{"compound": "gas-phase reaction RhCp(CO)2 + H2 → RhH(CO)2 + CpH", "method": "ωB97M-V//PBE0-D3(BJ)", "remark": "not checked against measurements; the saddle lies below the separated products; oxidative addition wasn't searched", "activation enthalpy at 298 K (one step, from separated reactants) [kJ/mol]": 153.9, "Gibbs energy of activation at 298 K and 1 bar (one step, from separated reactants) [kJ/mol]": 187, "Gibbs energy of activation at 500 K and 1 bar (one step, from separated reactants) [kJ/mol]": 211, "Gibbs energy of activation at 700 K and 1 bar (one step, from separated reactants) [kJ/mol]": 236}
{"compound": "gas-phase addition reaction of OsO₄ with NH₃ giving OsO₃(NH₂)(OH)", "method": "ωB97M-V//ωB97X-D3(BJ)", "remark": "not checked against measurements", "activation enthalpy at 298 K (from separated reactants, singlet path) [kJ/mol]": 124.8}
{"compound": "the gas-phase reaction Mo(NEt2)5 → Mo(NHEt)(NEt2)4 + C2H4", "method": "r2SCAN-D4//PBE0-D3(BJ)", "remark": "not checked against measurements", "activation enthalpy at 298 K (one step) [kJ/mol]": 251.9}
{"compound": "gas-phase protolysis WH2Cp2 + HCl → WH2CpCl + CpH", "method": "r2SCAN-D4//ωB97X-D3(BJ)", "remark": "the same calculation in ωB97M-V missed its lab check on activation energies; the saddle lies below the separated products; a far lower saddle may exist", "activation enthalpy at 298 K (from separated reactants, singlet path) [kJ/mol]": 92.4}
{"compound": "gas-phase reaction HF + cyclo[OSiH2OSiH2OSiH2OSiH2] → HOSiH2OSiH2OSiH2OSiH2F", "system": "second reactant: a molecular model of a siloxane ring of four Si; surface modeled: silica", "method": "PBE0-D3(BJ)//ωB97X-D3(BJ)", "remark": "not checked against measurements", "activation enthalpy at 298 K (from separated reactants, singlet path) [kJ/mol]": 61.3}
{"compound": "gas-phase reaction SiCl2(CH3)2 → SiCl(CH2)(CH3) + HCl", "method": "optB88-vdW//PBE0-D3(BJ)", "remark": "the same calculation in ωB97M-V missed its lab check on main-group barriers; the saddle lies below the separated products", "activation enthalpy at 298 K (one step) [kJ/mol]": 292.4}
{"compound": "the gas-phase reaction SiH3OC(CF3)(CHC(CF3)(O)) → SiHOC(CF3)(CHC(CF3)(O)) + H2", "method": "r2SCAN+rVV10//ωB97M-V", "remark": "the same calculation in ωB97M-V missed its lab check on main-group barriers", "activation enthalpy at 298 K (one step) [kJ/mol]": 236.8}
{"compound": "the gas-phase reaction CH3NCHC(CH2)OH → CH3NCHCCH + H2O", "method": "CCSD(T)//PBE0-D3(BJ)", "remark": "the same calculation in ωB97M-V missed its lab check on main-group barriers", "activation enthalpy at 298 K (one step) [kJ/mol]": 342.4}
{"compound": "gas-phase reaction Ni(acac)2 → Ni(acac)(CH3) + CH3C(O)CHCO", "system": "acac: acetylacetonate", "method": "ωB97M-V//PBE0-D3(BJ)", "remark": "this method missed its lab check on main-group barriers; the saddle lies below the separated products; unsure, as CCSD(T) disagrees; spin-contaminated; a ground state's spin is unsure; a bond opens before this saddle, over an unknown barrier; the products need a change of spin", "activation enthalpy at 298 K (one step) [kJ/mol]": 213.8}
{"compound": "gas-phase reaction VCl4 + HF → VFCl3 + HCl", "method": "PBE0-D3(BJ)", "remark": "not checked against measurements; the barrier from the reactants' complex may be much higher", "activation enthalpy at 298 K (one step, from separated reactants) [kJ/mol]": 39.6, "activation entropy at 298 K and 1 bar (one step, from separated reactants) [J/(mol K)]": -137}
{"compound": "gas-phase reaction Zn(nBu)Cl → ZnHCl + C4H8", "system": "C4H8: 1-butene", "method": "ωB97M(2)//PBE0-D3(BJ)", "remark": "not checked against measurements", "activation enthalpy at 298 K (one step) [kJ/mol]": 202.2}
{"compound": "the gas-phase reaction BH2(iBu) → BH + isobutane", "method": "PBE0-D3(BJ)", "remark": "not checked against measurements", "activation enthalpy at 298 K (one step) [kJ/mol]": 383.9, "activation entropy at 298 K and 1 bar (one step) [J/(mol K)]": 1}
{"compound": "gas-phase reaction Si(CH3)3(NHSi(CH3)3) + Si(OH)(OSiH3)3 → Si(OH)(CH3)3 + Si(CH3)3(NHSi(OSiH3)3)", "system": "second reactant: a molecular model of a lone silanol; surface modeled: silica", "method": "ωB97M-V//ωB97X-D3(BJ)", "remark": "not checked against measurements", "activation enthalpy at 298 K (from separated reactants, singlet path) [kJ/mol]": 84.5}
{"compound": "the gas-phase reaction Ti(NMe2)3(OtBu) → Ti(NMe2)3(OH) + Me2C=CH2", "method": "CCSD(T)//ωB97M-V", "remark": "not checked against measurements", "activation enthalpy at 298 K (one step) [kJ/mol]": 256.0}
{"compound": "gas-phase reaction WO2Cl2 + SiH4 → WO2HCl + SiH3Cl", "method": "PBE0-D3(BJ)", "remark": "not checked against measurements", "activation enthalpy at 298 K (one step, from separated reactants) [kJ/mol]": 95.5, "activation entropy at 298 K and 1 bar (one step, from separated reactants) [J/(mol K)]": -136}
{"compound": "the gas-phase reaction SiH2(NHtBu)2 + NH3 → SiH2(NH2)(NHtBu) + tBuNH2", "method": "CCSD(T)//PBE0-D3(BJ)", "remark": "not checked against measurements; the barrier from the reactants' complex may be much higher", "activation enthalpy at 298 K (one step, from separated reactants) [kJ/mol]": 113.8}
{"compound": "the gas-phase reaction Hf(nBu)Cl3 → HfHCl3 + C4H8", "system": "C4H8: 1-butene", "method": "PBE0-D3(BJ)", "remark": "not checked against measurements; the saddle lies below the separated products", "activation enthalpy at 298 K (one step) [kJ/mol]": 114.6, "activation entropy at 298 K and 1 bar (one step) [J/(mol K)]": -18}
{"compound": "gas-phase reaction TiHI3 → TiI2 + HI", "method": "ωB97M(2)//PBE0-D3(BJ)", "remark": "not checked against measurements; the functionals disagree widely; the products need a change of spin", "activation enthalpy at 298 K (one step) [kJ/mol]": 216.7}
{"compound": "the gas-phase oxygen transfer Ni(CO)3 + N2O → NiO(CO)3 + N2", "method": "r2SCAN-D4//ωB97X-D3(BJ)", "remark": "the same calculation in ωB97M-V missed its lab check on activation energies; a far lower saddle may exist", "activation enthalpy at 298 K (from separated reactants, triplet path) [kJ/mol]": 227.2}
{"compound": "abstraction reaction Zn(C₂H₅)₂ + OH → Zn(CH₃CH)(C₂H₅) + H₂O in the gas phase", "method": "CCSD(T)//ωB97X-D3(BJ)", "remark": "the same calculation in ωB97M-V missed its lab check on activation energies; its basis overbinds saddles with such heavy atoms, so the barrier is probably too low", "activation enthalpy at 298 K (from separated reactants, doublet path) [kJ/mol]": -53.7}
{"compound": "gas-phase reaction MoO2Br2 + SiH(OSiH3)3 → MoH(O)(OSi(OSiH3)3)Br2", "system": "second reactant: a molecular model of a hydride; surface modeled: silica", "method": "ωB97M-V//ωB97X-D3(BJ)", "remark": "not checked against measurements", "activation enthalpy at 298 K (from separated reactants, singlet path) [kJ/mol]": 64.8}
{"compound": "gas-phase reaction Al(C2H5)2Cl → AlH(C2H5)Cl + C2H4", "method": "optB88-vdW//PBE0-D3(BJ)", "remark": "the same calculation in ωB97M-V missed its lab check on main-group barriers", "activation enthalpy at 298 K (one step) [kJ/mol]": 117.0}
{"compound": "the gas-phase insertion SiCl4 + SiH2 → SiH2ClSiCl3", "method": "PW6B95-D3(BJ)//ωB97X-D3(BJ)", "remark": "the same calculation in ωB97M-V missed its lab check on activation energies", "activation enthalpy at 298 K (from separated reactants, singlet path) [kJ/mol]": -19.7}
{"compound": "gas-phase reaction InEt → InH + C2H4", "method": "ωB97M(2)//PBE0-D3(BJ)", "remark": "not checked against measurements", "activation enthalpy at 298 K (one step) [kJ/mol]": 105.3}
{"compound": "gas-phase reaction PH2(NH2) → PH + NH3", "method": "CCSD(T)//PBE0-D3(BJ)", "remark": "not checked against measurements; the products need a change of spin", "activation enthalpy at 298 K (one step) [kJ/mol]": 242.7}
{"compound": "gas-phase reaction AsH2(OiPr) → AsH3 + Me2CO", "method": "PBE0-D3(BJ)", "remark": "not checked against measurements", "activation enthalpy at 298 K (one step) [kJ/mol]": 255.4, "activation entropy at 298 K and 1 bar (one step) [J/(mol K)]": -5}
{"compound": "the gas-phase oxidative addition Ru(CO)4 + CH4 → RuH(CH3)(CO)4", "method": "ωB97M-V//ωB97X-D3(BJ)", "remark": "this method missed its lab check on activation energies", "activation enthalpy at 298 K (from separated reactants, singlet path) [kJ/mol]": 48.3}
{"compound": "the gas-phase reaction ZnMe(OtBu) → ZnMe(OH) + Me2C=CH2", "method": "ωB97M(2)//PBE0-D3(BJ)", "remark": "not checked against measurements", "activation enthalpy at 298 K (one step) [kJ/mol]": 252.4}
{"compound": "gas-phase reaction Si(tBu)Cl3 → SiHCl3 + Me2C=CH2", "method": "ωB97M-V//PBE0-D3(BJ)", "remark": "not checked against measurements", "activation enthalpy at 298 K (one step) [kJ/mol]": 339.1, "Gibbs energy of activation at 298 K and 1 bar (one step) [kJ/mol]": 338, "Gibbs energy of activation at 500 K and 1 bar (one step) [kJ/mol]": 338, "Gibbs energy of activation at 700 K and 1 bar (one step) [kJ/mol]": 339}
{"compound": "the gas-phase reaction HfCpCl3 + cyclo[CH2SiH2CH2SiH2] → Hf(CH2SiH2CH2SiH2Cl)CpCl2", "system": "second reactant: a molecular model of a carbosilane ring of two Si; surface modeled: a low-k organosilicate", "method": "ωB97M-V//ωB97X-D3(BJ)", "remark": "not checked against measurements; another of the model's groups binds in the highest saddle, which may lie too low", "activation enthalpy at 298 K (from separated reactants, singlet path) [kJ/mol]": 117.4}
{"compound": "gas-phase reaction SnH3Et → SnH2 + C2H6", "method": "r2SCAN-D4//PBE0-D3(BJ)", "remark": "not checked against measurements", "activation enthalpy at 298 K (one step) [kJ/mol]": 200.0}
{"compound": "gas-phase formation of Nb(CH₃O)Cl₄ and HCl from NbCl₅ and CH₃OH by protonolysis", "method": "PW6B95-D3(BJ)//ωB97X-D3(BJ)", "remark": "the same calculation in ωB97M-V missed its lab check on activation energies", "activation enthalpy at 298 K (from separated reactants, singlet path) [kJ/mol]": -1.5}